r2SCAN meta-GGA run on NiZn2Al (space group P63/mmc) finished: volume per atom = 13.6 A^3/atom
r2SCAN meta-GGA run on TbFe₄P₁₂ (space group Im3̄, no. 204) finished: volume per atom = 13.7 A^3/atom
r2SCAN meta-GGA run on Sc8C4O (space group R-3m) finished: volume per atom = 15.7 A^3/atom
r2SCAN+rVV10 run on C₁₃H₂₂O₄ (space group P1̄, no. 2) finished: volume per atom = 7.9 A^3/atom
r2SCAN meta-GGA run on CaPtGa₃ (space group I4mm, no. 107) finished: volume per atom = 19.3 A^3/atom
r2SCAN meta-GGA run on Na₂CuIrF₇ (space group Imma, no. 74) finished: volume per atom = 12.6 A^3/atom
r2SCAN meta-GGA run on ScCoIrSi₂ (space group I4̄m2, no. 119) finished: volume per atom = 14.6 A^3/atom
r2SCAN+rVV10 run on Ra(H₂S)(SH)₂ (space group Pmc2₁, no. 26) finished: volume per atom = 19.9 A^3/atom
r2SCAN meta-GGA run on UPd₂Ga (space group Pnma, no. 62) finished: volume per atom = 18.8 A^3/atom
r2SCAN meta-GGA run on Pt₂FeGe (space group Fmmm, no. 69) finished: volume per atom = 14.5 A^3/atom
r2SCAN+U run on Li₅VO₄F (space group Cc, no. 9) finished: volume per atom = 9.8 A^3/atom
r2SCAN+rVV10 run on PtGa₂I₄Br₄ (space group C2/m, no. 12) finished: volume per atom = 34.7 A^3/atom